Calculated properties

tetragonal WO3 [P4/ncc], (001) surface by r²SCAN+U => valence band maximum below the vacuum level 8.18 eV
anorpiment (arsenic trisulfide), (001) surface by r²SCAN+D4 => surface energy σ 0.13 J m-2
CsSrI3 [Cmcm] by r²SCAN, without spin-orbit coupling, over all directions => electron effective mass 0.63 mₑ
GaS [P2/m] by HSE06 => calculated energy gap 2.54 eV [expt.: GaS (P63/mmc): band gap 2.5 eV]
GdAu3O6 [P-3] by HSE06, on the structure from PBE0, of the electrons alone, at long wavelengths => n_HSE06 2.337, Δn (HSE06) 0.531
Ag2Zn2SiO5 [C2] by r2SCAN => electron DOS mass 0.29 mₑ, valence-band DOS effective mass 13.09 mₑ, smallest vertical gap to the next band up among states near the conduction band edge 4.73 eV, lightest principal electron mass 0.27 mₑ, heaviest principal electron mass 0.34 mₑ, energy of the lowest opposite-spin conduction state above the conduction band minimum 0.00 eV
Ta18Pt2AlSb3 [P-3] by r²SCAN+rVV10 => volumetric mass density 15.81 g/cm^3, ΔE vs. competing phases 63 meV/atom, crystal binding energy relative to isolated atoms 7.50 eV/atom, density of states at the Fermi level 0.89 per eV per atom
Pd2In2Ga [P-3m1] by r2SCAN => shear modulus G 45 GPa, modulus of elasticity 118 GPa